Compound & Space group & System & lab value & Functional & Remark & Result \\
\hline
Pd3TeSSe4 & No. 156 & - & - & MVS & - & N(E) within ~0.2 eV of E_F 0.418 states/eV per atom \\
SnGe4Si7 & P3m1 & +3% biaxial strain in the (0001) plane & - & vdW-DF2 & - & theoretical E_g 0.00 eV \\
Mo3InO9 & No. 183 & - & - & optB88-vdW & - & net magnetic moment μ 0.06 μB per atom \\
NaCl-type NpS & - & - & - & HSE12s & - & theoretical E_g 0.00 eV \\
InVO4 & No. 63 & - & - & rev-vdW-DF2 & - & theoretical E_g 3.21 eV \\
NiBiNO & No. 129 & pressure: 3 GPa & - & HSE & - & N(E) within ~0.2 eV of E_F 0.110 states/eV per atom \\
Ni2InBi & No. 99 & - & - & GGA-PBEsol & - & lattice constant a 3.594 Å; c-axis lattice parameter 5.368 Å; calculated density 10.56 g cm⁻³; average distance from each atom to its closest neighbor 2.546 Å \\
MgTaAu6 & No. 123 & under biaxial strain of +1.2% in the (100) plane & - & PET-MAD-S 1.6 (machine-learned potential) & - & volume per atom 17.8 Å^3/atom \\
BaGe2 & No. 191 & - & BaGe2 (orthorhombic, Pnma): band gap 1.0 eV & HSEsol & - & theoretical E_g 0.00 eV \\
V2CrMo & No. 123 & - & - & LDA & - & incompressibility 255 GPa \\
KYO2 & P63/mmc & - & - & mBJ & doubtful & directional harmonic mean hole mass ⟨1/m_h*⟩⁻¹ 5.834 m0 \\
CaOF & C2/m & - & - & r²SCAN & - & volume per atom 13.1 Å^3/atom \\